Calculated properties

Crystal	Case	Theory	Remark	Result
Pbcn Hf0.5Zr0.5O2 (001) slab in vacuum (5 cation layers)	indexed on a 5.0 × 5.7 × 5.2 Å cell, Hf and Zr in alternate planes, bare	r²SCAN+rVV10	not checked against measurements	cation-plane spacing d(1–2), numbered from the outermost plane, mean of top and bottom 2.577 Å; cation-plane spacing d(2–3), numbered from the outermost plane, mean of top and bottom 2.621 Å
polar o-phase (Pca21) ZrO2 (011) film with 8 layers of metal ions and vacuum on both sides	polar axis c, with 1 × (O²⁻ added on the positive face and O²⁻ taken off on the negative face) per 38 Å² cell	r²SCAN+rVV10	not checked against measurements; it may have no barrier to the lower form; only metastable	interplanar spacing of cation planes 1 and 2, indexed from the surface the polarization points toward 1.869 Å; interplanar spacing of cation planes 2 and 3, indexed from the surface the polarization points toward 1.703 Å; interplanar spacing of cation planes 3 and 4, indexed from the surface the polarization points toward 1.710 Å; interplanar spacing of cation planes 4 and 5, indexed from the surface the polarization points toward 1.725 Å; interplanar spacing of cation planes 5 and 6, indexed from the surface the polarization points toward 1.812 Å; interplanar spacing of cation planes 6 and 7, indexed from the surface the polarization points toward 1.802 Å